HLE17 predicts that C_N (site 3 of 3) in In2Al3N5 [I-4m2, #119] (1/25 substitution) has a net spin magnetisation per cell of 1.006 μ_B and a maximum atom-resolved spin moment of 0.363 μ_B.
r2SCAN+rVV10 gives Cu_Sn in 1T-SnS2 (1/9 substitution) a net spin magnetisation per cell of 1 μ_B and a maximum atom-resolved spin moment of 0.293 μ_B.
DFT-r2SCAN predicts that Si_In in Sr3InCrO6 [R-3c, #167] (1/4 substitution) (remark: not the ground state; doubtful: the moment doesn't fit the electron count, so bands are partly filled on this k-mesh) has a net spin magnetisation per cell of 11.96 μ_B and a maximum atom-resolved spin moment of 2.520 μ_B.
r2SCAN+rVV10 predicts that P substituting for Te in Cd4MnSe4Te [I-4] (1 in 4) has a net spin magnetisation per cell of 19 μ_B and a maximum atom-resolved spin moment of 4.387 μ_B.
DFT-r2SCAN gives Ga_Be in K2SrBe2F8 [R-3m, #166] (1/8 substitution) a net spin magnetisation per cell of 1 μ_B.
r2SCAN+rVV10 predicts that Fe substituting for Pt in fluorite-type PtAl2 [Fm-3m] (1 in 16) (remark: doubtful) has a net spin magnetisation per cell of 2.279 μ_B.
DFT (LDA) predicts that Re substituting for Mo (next to 3 S and 3 Se) in MoSSe [P3m1] (1 in 12) (remark: doubtful) has a net spin magnetisation per cell of 0.000 μ_B and a maximum atom-resolved spin moment of 0.000 μ_B.
DFT-r2SCAN gives Pb_Sc (site 2 of 2) in LaY3Sc4O12 [Pm, #6] (1/8 substitution) a net spin magnetisation per cell of 1 μ_B and a maximum atom-resolved spin moment of 0.206 μ_B.
PBEsol+U gives Ti_Bi in SrBiO2Br [P21/m, #11] (1/6 substitution) a net spin magnetisation per cell of 0.999 μ_B and a maximum atom-resolved spin moment of 0.789 μ_B.
DFT-PBEsol predicts that V_F^{0} (site 3 of 4) in TlInTiF6 [Cm, #8] (36-atom simulation cell) has a net spin magnetisation per cell of 1 μ_B and a maximum atom-resolved spin moment of 0.277 μ_B.
r2SCAN+D3(BJ) gives As_Se in BeAg2GeSe4 [I-4, #82] (1/16 substitution) a net spin magnetisation per cell of 1 μ_B and a maximum atom-resolved spin moment of 0.242 μ_B.
DFT-PBEsol gives V_K^{0} (site 2 of 3) in K3WO3F3 [R3, #146] (30-atom simulation cell) a net spin magnetisation per cell of 1 μ_B and a maximum atom-resolved spin moment of 0.131 μ_B.
DFT-PBEsol predicts that Ti substituting for Bi in SrBi2O6 [P-31m] (1 in 6) has a net spin magnetisation per cell of 1 μ_B and a maximum atom-resolved spin moment of 0.143 μ_B.
DFT-PBEsol gives Fe_Zn (site 1 of 8) in ZnS [P3m1, #156] (1/24 substitution) a net spin magnetisation per cell of 4 μ_B and a maximum atom-resolved spin moment of 3.154 μ_B.
AM05 predicts that Pb_In (site 3 of 4) in In4NP2As [P1, #1] (1/16 substitution) (remark: doubtful: the moment doesn't fit the electron count, so bands are partly filled on this k-mesh) has a net spin magnetisation per cell of 0.567 μ_B and a maximum atom-resolved spin moment of 0.080 μ_B.
BEEF-vdW predicts that P_N (next to 6 Hf) in Hf2Ti2VN5 [R-3m, #166] (6.67% P-doped) (remark: doubtful: the run may have ended in a false, metastable or unconverged electronic or spin state) has a net spin magnetisation per cell of 0.002 μ_B and a maximum atom-resolved spin moment of 0.001 μ_B.
Hartree-Fock gives B_C in KC [I41/acd, #142] (1/16 substitution) a net spin magnetisation per cell of 1 μ_B and a maximum atom-resolved spin moment of 0.337 μ_B.
DFT-PBEsol predicts that V_O^{0} (site 1 of 3) in KGaCr2O8 [C2/m, #12] (36-atom simulation cell) has a net spin magnetisation per cell of 2 μ_B.
r2SCAN+rVV10 predicts that Nb_Mo (site 2 of 2) in Ba3MoO6 [R-3, #148] (1/4 substitution) has a net spin magnetisation per cell of 1 μ_B and a maximum atom-resolved spin moment of 0.113 μ_B.
DFT-PBEsol gives Sb_Si (site 1 of 3) in TiCo6Si6 [P-31m, #162] (1/18 substitution) (remark: doubtful) a net spin magnetisation per cell of 0.486 μ_B.
DFT-r2SCAN predicts that V_Cd^{0} (site 2 of 3) in Cd5HgTe6 [R3, #146] (24-atom simulation cell) (remark: doubtful: the moment doesn't fit the electron count, so bands are partly filled on this k-mesh) has a net spin magnetisation per cell of 1.19 μ_B and a maximum atom-resolved spin moment of 0.153 μ_B.
mTASK gives Cd_B in Ba2MgB2O6 [R-3m, #166] (1/8 substitution) a net spin magnetisation per cell of 0.999 μ_B and a maximum atom-resolved spin moment of 0.216 μ_B.
WC predicts that Bi_Se (site 1 of 2) in CdZn5S4Se2 [Pm, #6] (1/4 substitution) (remark: doubtful) has a net spin magnetisation per cell of 0.111 μ_B and a maximum atom-resolved spin moment of 0.019 μ_B.
TASK predicts that V_H^{0} in HSbS2 [P-1, #2] (32-atom simulation cell) has a net spin magnetisation per cell of 1.006 μ_B and a maximum atom-resolved spin moment of 0.159 μ_B.